An O atom (bonded to 1 In, 1 Ga and 1 Zn; to 2 In, 1 Ga and 1 Zn without the defect; 3.58 Å from the defect) at an O vacancy (charge +2; the missing O was bonded to 1 In, 1 Ga and 1 Zn; nearest metals In at 2.8 Å, Zn at 2.9 Å, Ga at 3.1 Å, In at 3.3 Å and Ga at 3.5 Å) in amorphous phase of In-Ga-Zn-O with 2:3:1 cation stoichiometry was studied in r²SCAN (remark: not checked against measurements; a learned potential made the glass; includes a lasting rearrangement of the glass; without the cell's charged background, about 0.2 eV higher per unit of positive charge; with the core hole its sign may differ), where its initial-state O 1s core-level binding energy shift relative to the O average in the defect-free film equals -0.05 eV and its O 1s binding energy shift without final-state effects, relative to the same atom in the absence of the defect equals 0.28 eV.
Within PBEsol on HSE06 geometries, a W–vacancy defect pair (W_In–Va_Ga) in monoclinic InGaZnO4 (indium gallium zinc oxide) (P2/m) (Ga and Zn ordered in rows, charge +2, spin 1, on the In site with 6 O at a mean 2.19 Å, about C1 symmetry, nucleus: Zn with 4 O at 1.92 to 2.00 Å, 4.09 Å from the atom with the most spin) is found to have a local spin population from Voronoi analysis of 0.049 electrons.